## VN contact on AlN(000-1)
r²SCAN results
interface energy: 2.14 J/m2

## CrMnO3 [P-1]
r²SCAN results
antiferromagnetic ordering temperature: 136 K
mean-field estimate of the ordering temperature: 233 K
T_CW: -207 K
magnon bandwidth W: 50 meV
highest magnon speed: 12 km/s
experiment: CrMnO3 (ilmenite type, triclinic): Curie-Weiss temperature = -380 K (fit above 130 K, Curie-Weiss fit)

## Al4PdRu3 [Pmmm]
r²SCAN results
lowest plasmon excitation energy: 20.68 eV
spectral width of the hyperbolic regime: 0.00 eV

## IrLaSb [I41md], 193Ir Mössbauer spectrum
r2SCAN+rVV10 results
chemical isomer shift of Ir relative to iridium metal: 0.19 mm/s
nuclear quadrupole splitting of Ir: 5.60 mm/s
iridium electric field gradient (V_zz): 35.6 ×10²¹ V/m²
(V_xx − V_yy)/V_zz at the Ir site: 0.35

## ZnAl2O4(001) (spinel structure)/TiN(001) interface
r2SCAN+rVV10 results
remark: this method failed a lab check: a work of adhesion's change between two substrates
contact angle: 55 degrees

## Y3La2Si4 [P21/c]
r²SCAN results
T_C: 51 K
spin wave stiffness parameter D_sw: 612 meV Å²
exchange constant A: 1.2 pJ/m

## Fe5O8 [C2/m]
r²SCAN results
theoretical smallest direct band-gap energy E_g,dir: 0.95 eV

## ZrIr2In7 [I4/mmm], 193Ir Mössbauer spectrum
r²SCAN results
nuclear quadrupole splitting of Ir: -0.75 mm/s
iridium electric field gradient (V_zz): -4.85 ×10²¹ V/m²
(V_xx − V_yy)/V_zz at the Ir site: 0.00

## CuIn2PS2 [I-4m2], holes
HSE06 + SOC results
(S²σ/τ)_max at room temperature subject to abs(S) ≥ 100 μV/K: 14 ×10¹⁰ W/(m K² s)

## Al3PtSc2 [P63/mmc]
r²SCAN results
T_C: 152 K

## In4Sb2S9 [P-3c1]
HSE06 + SOC results
σ/τ at zero doping and T = 900 K: 0.0026 ×10¹⁸ per Ω m s

## amorphous Sb23Se51S26
r2SCAN+rVV10 results
average number of nearest neighbors per atom: 2.260
formation energy per atom: -0.060 eV atom⁻¹

## melt-quenched amorphous Nb28.57O71.43, O vacancy, ⟨…⟩ over sites
HSE results
remark: this method missed its lab check; a learned potential made the glass; only 1 of 6 sites gave a value
vertical (Franck–Condon) -1 → 0 transition level above the VBM: 2.91 eV
energy separation from the vertical -1 → 0 level up to the conduction band edge: 1.39 eV

## KV2P4O14 [P-1]
HSE results
highest V on-site moment magnitude within atom-centered spheres: 1.52 μB

## Co3K6Cl14 [P1]
r2SCAN+U+rVV10 results
N_v at room temperature: 7.2e+20 cm⁻³
splitting between the top valence band and the next same-spin band: 0.00 eV
energy spacing ΔE between the α- and β-spin valence-band tops: 0.28 eV

## WVP4 [Cm]
r2SCAN + SOC results
orbital magnetic moment of vanadium with spins along [−0.15 0 1]: 0.001 μB